First-principles data

At the DFT (r2SCAN) level, the (100) surface of Ti7Ru3Pt6N3 (space group Pm-3m) shows a surface energy γ of 2.25 J m⁻². At the DFT (r2SCAN) level, Cs$_{2}$NaGdHF$_{5}$ (space group Amm2) shows an elastic shear modulus of 19 GPa and an E-modulus of 47 GPa. At the DFT (r2SCAN) level, Zr$_{8}$Ga$_{3}$Ge$_{11}$BiTe (space group Amm2) shows an incompressibility of 109 GPa. At the r²SCAN+rVV10 level, ordered Ga$_{0.5}$Al$_{0.5}$Sb (space group R3m) shows an average volume per atom of 28.8 Å^3/atom. According to the study of a defect in DD-RSH-CAM (with r²SCAN's lattice and size correction), a N dopant on an O site in Sm$_{2}$Zr$_{2}$O$_{5}$SeS (space group I4mm) (remark: 4f levels left out) has a donor level below the CBM (DD-RSH-CAM) of 3.10 eV, an E$_{A}$ − E$_{VBM}$ of the defect (DD-RSH-CAM) of 0.46 eV and a deepest defect level from the nearest band edge (DD-RSH-CAM) of 0.46 eV. According to hybrid DFT (HSE06), NaMg2AlO4 (space group Pmn21) has a calculated E$_{gap}$ of 5.37 eV. At the DFT (r2SCAN) level, the Ti$_{2}$Fe$_{2}$Ru$_{2}$AlSiH(112) surface (space group Pmmm) shows an E$_{vac}$ − E$_{F}$ of 4.65 eV. At the r²SCAN+rVV10 level, Cs$_{2}$NaTlF$_{6}$ (space group Fm-3m) shows an E$_{form}$ of -2.74 eV/atom.